compound & space group & system & functional & remark & result \\
\hline
NaLaTiO$_{4}$ & #129 & (100) face, 9.4 Å film & HSE06 hybrid DFT & - & IP 5.6 eV \\
YRhAu2 & I4/mmm & (100) surface, 6.0 Å film & r2SCAN+SOC & - & density of states within about 0.2 eV of the Fermi energy 0.699 states/eV per atom \\
Ti$_{2}$Ta & #191 & (10$\bar{1}$1) face, 9.1 Å film & r2SCAN meta-GGA & doubtful: a label or description may not fit the structure that was computed & vacuum work function 4.5 eV \\
Ag$_{5}$Cu$_{3}$ & #107 & - & EAM (force field) & - & bulk modulus 129 GPa \\
Hf$_{3}$ZrTiSe$_{10}$ & #8 & two-dimensional (2D) nanosheet, 2 layers & rVV10 & - & energy of cleavage 0.4 J/m^2 \\
BaSr & #164 & (10$\bar{1}$0) face, 14.7 Å film & r2SCAN+SOC & - & vacuum work function 2.4 eV \\
Ta4N5 & - & (100) film, about 14 Å thick & r2SCAN meta-GGA & - & vacuum work function 2.9 eV \\
TiAg$_{2}$Al & #123 & (110) face, 8.4 Å film & r2SCAN meta-GGA & - & mean NN distance 2.729 angstrom; geometric slab thickness excluding atomic radii 6.411 angstrom; min. internuclear distance 2.673 angstrom \\
CoCuO$_{3}$ & #148 & (11$\bar{2}$0) face, 7.2 Å film & GGA-PBEsol & - & mean NN distance 1.813 angstrom; geometric slab thickness excluding atomic radii 6.556 angstrom; min. internuclear distance 1.686 angstrom \\
V2CrCo & P4/mmm & - & GGA-PBEsol & - & net magnetic moment μ 0.2 μB/atom \\
TaNiCu & #187 & (11$\bar{2}$0) face, 10.3 Å film & r2SCAN meta-GGA & - & surface energy σ 2.6 J/m^2 \\
Cd4HgZnTe6 & R3 & Bi substituting for Te (next to 4 Cd), 1 in 12 & r2SCAN meta-GGA & - & lattice parameter a 7.905 angstrom; c-axis lattice parameter 22.78 angstrom; ⟨d$_{NN}$⟩ (dopant site, 4-fold coordination) 2.845 angstrom; ΔV$_{atom}$/V$_{atom}$ 0.436 % \\
Co4Ni & I4/m & - & vdW-DF-C09 & - & net magnetic moment μ 1.4 μB/atom \\
CoPtNi$_{2}$ & #139 & (100) face, 5.4 Å film & GGA-PBEsol & - & vacuum work function 5.1 eV \\
Li$_{2}$MnZrSe$_{4}$ & #10 & neutral manganese-site vacancy (V$_\text{Mn}$), 32-atom cell & r2SCAN meta-GGA & not the ground state & mean radial displacement of the defect's first coordination shell (positive outward) 0.085 angstrom; maximum displacement of a host atom from its unrelaxed position 0.183 angstrom \\
CrNi$_{2}$ & #139 & (001) face, 21.3 Å film & HISS & - & density of states within about 0.2 eV of the Fermi energy 0.623 states/eV per atom \\
La$_{3}$PdCu$_{3}$ & #5 & barium substitutional on lanthanum (Ba$_\text{La}$) (12-fold site), 1 in 15 & r2SCAN meta-GGA & - & lattice parameter a 5.922 angstrom; unit-cell parameter b 19.32 angstrom; c-axis lattice parameter 3.981 angstrom; ⟨d$_{NN}$⟩ (dopant site, 12-fold coordination) 3.343 angstrom; ΔV$_{atom}$/V$_{atom}$ 1.081 % \\
CaLa2CBi & P4/mmm & - & BEEF-vdW & doubtful: it includes the strain energy of another functional's geometry & E$_{form}$ -0.5 eV atom⁻¹ \\
In$_{3}$Ga & #69 & - & GGA-PBEsol & - & crystallographic density D$_{x}$ 7.267 g cm⁻³; mean bond length at the In site for 12-fold coordination 3.225 angstrom \\
Au$_{5}$Cu & #65 & - & EAM (force field) & - & volume per atom 16 Å^3/atom \\
cubic TaC & - & arsenic substitutional on tantalum (As$_\text{Ta}$), 1 in 27 & r2SCAN meta-GGA & - & lattice parameter a 4.464 angstrom; ⟨d$_{NN}$⟩ (dopant site, 6-fold coordination) 2.195 angstrom; ΔV$_{atom}$/V$_{atom}$ 0.127 % \\
BaIrPdIn$_{2}$ & #67 & cadmium substitutional on indium (Cd$_\text{In}$) (5-fold site), 1 in 12 & r2SCAN meta-GGA & - & lattice parameter a 6.684 angstrom; unit-cell parameter b 6.642 angstrom; c-axis lattice parameter 10.84 angstrom; ⟨d$_{NN}$⟩ (dopant site, 5-fold coordination) 2.709 angstrom; ΔV$_{atom}$/V$_{atom}$ -0.254 % \\
Hf3NbCN2 & Imm2 & - & BLYP & - & density of states within about 0.4 eV of the Fermi energy 0.472 states/eV per atom \\
Al$_{4}$P$_{2}$AsSb & #156 & - & MACE-MPA-0 (machine-learned potential) & - & lowest q = 0 optical phonon frequency ν$_{opt}$ (minus sign if imaginary) 57.10 cm-1 \\